First-principles data

DFT-PBEsol gives a (100) film of FeIr2Pt (about 8 Å thick, with Mn for the outermost Fe) a magnetic moment per atom of 0.91 μ_B/atom.
DFT-PBEsol gives Fe$_{2}$Pt$_{2}$Cu$_{3}$Ni$_{3}$ (space group Pm) a magnetic moment per atom of 0.69 μ_B/atom.
DFT-HSE06 gives Co$_{2}$Cu$_{2}$Al (space group I4/mmm) (remark: doubtful: the run may have ended in a false, metastable or unconverged electronic or spin state) a magnetic moment per atom of 0.61 μ_B/atom.
rVV10 predicts that a sheet of MnC2O6 (space group R-3) (4 layers) has a magnetic moment per atom of 0.33 μ_B/atom.
DFT-PBEsol predicts that the (11-20) PbMn$_{2}$Cl$_{6}$ surface (space group P-31m) (12.9 Å slab) has a magnetic moment per atom of 1.11 μ_B/atom.
optPBE-vdW predicts that the (100) orthorhombic LuFeO$_{3}$ surface (11.0 Å slab) has a magnetic moment per atom of 0.73 μ_B/atom.
DFT-r2SCAN predicts that Heusler MnRh$_{2}$Al has a magnetic moment per atom of 1.06 μ_B/atom.
DFT-HSE06 gives a (010) film of NiAgSe3 (about 12 Å thick (on the ordered crystal's own axes), with S for the outermost Se) a magnetic moment per atom of 0.20 μ_B/atom.
DFT-HSE06 predicts that a (110)-cut slab of FePd$_{2}$Zn (roughly 8 Å in thickness, outermost Zn sites occupied by In) has a magnetic moment per atom of 0.90 μ_B/atom.
DFT-r2SCAN gives Cs$_{2}$MgCrH$_{6}$ (space group P-3m1) a magnetic moment per atom of 0.20 μ_B/atom.
DFT-PBEsol predicts that the (110) rock-salt NpSe surface (8.0 Å slab) has a magnetic moment per atom of 2.24 μ_B/atom.
DFT-r2SCAN gives the (001) MoFe$_{4}$ surface (space group I4/mmm) (14.5 Å slab) a magnetic moment per atom of 2.10 μ_B/atom.
BEEF-vdW predicts that MgMn$_{2}$Rh$_{3}$ (space group P4/mmm) has a magnetic moment per atom of 1.32 μ_B/atom.
DFT-r2SCAN predicts that a (100)-cut slab of MoCo$_{2}$Pt (film thickness ~7 Å) has a magnetic moment per atom of 0.76 μ_B/atom.
DFT-PBEsol predicts that the (100) SrFeCoSi$_{2}$ surface (space group I-4m2) (5.9 Å slab) has a magnetic moment per atom of 0.27 μ_B/atom.
DFT-HSE06 predicts that the (10-11) Rh$_{4}$NiSi$_{2}$ surface (space group R-3m) (10.3 Å slab) has a magnetic moment per atom of 0.31 μ_B/atom.
DFT-PBEsol gives the (110) Mg$_{3}$VRh$_{4}$ surface (space group P4/mmm) (8.6 Å slab) a magnetic moment per atom of 0.00 μ_B/atom.
DFT-HSE06 gives the (11-20) ScRu$_{2}$CoGa$_{4}$ surface (space group R-3m) (4.2 Å slab) a magnetic moment per atom of 0.24 μ_B/atom.
DFT-HSE06 gives a (110)-cut slab of MgCo$_{3}$Al$_{2}$ (roughly 8 Å in thickness, outermost Al sites occupied by Tl) a magnetic moment per atom of 0.82 μ_B/atom.
r2SCAN+rVV10 predicts that a two-dimensional structure of MnGeCl$_{4}$ (space group C2/m) (2-layer) has a magnetic moment per atom of 0.83 μ_B/atom.
DFT-PBEsol predicts that the (010) HfVO$_{4}$ surface (space group P2/c) (15.3 Å slab) has a magnetic moment per atom of 0.17 μ_B/atom.
r2SCAN+rVV10 gives Mn$_{3}$FeC$_{4}$ (space group Pmm2) a magnetic moment per atom of 1.07 μ_B/atom.
DFT-PBEsol predicts that Co$_{2}$PdCuO (space group P4/mmm) has a magnetic moment per atom of 0.58 μ_B/atom.
DFT-r2SCAN gives the (001) surface of Co2Pt2Ni5 (space group C2/m) (10.8 Å film) a magnetic moment per atom of 0.99 μ_B/atom.
HISS gives MoCo$_{8}$ (space group I4/mmm) a magnetic moment per atom of 1.59 μ_B/atom.
HSE06+D3(BJ) predicts that a two-dimensional structure of V$_{2}$CrS$_{6}$ (space group C2/m) (layer number N = 1) has a magnetic moment per atom of 0.47 μ_B/atom.
DFT-HSE06 predicts that Mn$_{2}$Fe$_{4}$CoPd$_{5}$ (space group Pmm2) (remark: not the ground state) has a magnetic moment per atom of 2.04 μ_B/atom.
SOGGA gives Mn$_{2}$Ga$_{2}$Sn (space group P-3m1) a magnetic moment per atom of 1.01 μ_B/atom.
DFT-HSE06 gives TbAg2Si2 (space group I4/mmm) a magnetic moment per atom of 1.21 μ_B/atom.
DFT-PBEsol predicts that the (10-10) Mg$_{2}$MnNi$_{3}$ surface (space group P6$_{3}$/mmc) (8.4 Å slab) has a magnetic moment per atom of 0.66 μ_B/atom.
DFT-HSE06 predicts that CoNi$_{5}$In$_{2}$ (space group I4/mmm) has a magnetic moment per atom of 0.50 μ_B/atom.
DFT-r2SCAN gives Fr2NaFeCl6 (space group Fm-3m) a magnetic moment per atom of 0.50 μ_B/atom.